Ge₃C₂ in Imm2, #44, neutral vacant germanium site (next to 2 C), 30-atom cell, Ge-rich by PET-MAD-S 1.6 (machine-learned potential) => energy of formation 1.1 eV
La₆NO₅ in C2/m, #12, (0 1 0)-oriented surface, 10.9 Å film by DFT-r2SCAN => electronic density of states near the Fermi level (within about 0.2 eV) 0.634 states/eV per atom
Au₅Hf in Cmmm, #65, (0 1 0)-oriented surface, 12.0 Å film by DFT-PBEsol => surface energy σ 1.1 J/m²
Rh₂YLaGe₄ in C2/m, #12, lead at the germanium position (site 2 of 3), 1 in 16 by DFT-PBEsol => substitution energy 1.2 eV
SnPtS3Se in Cm, sheet, 2 layers by HSE06+D3(BJ) (remark: doubtful) => ionization energy 6.8 eV
InAgLi₂Cl₆ in R3, #146, tin at the indium position, 1 in 4 by DFT-PBEsol => substitution energy 1.0 eV
Ag₃Pt in Pm3̄m, #221, aluminum at the silver position, 1 in 24 by TM => electronic density of states near the Fermi level (within about 0.4 eV) 0.265 states/eV per atom
CdHgMg3Se5 in Cm by DFT-r2SCAN => median optical transition energy 5.868 eV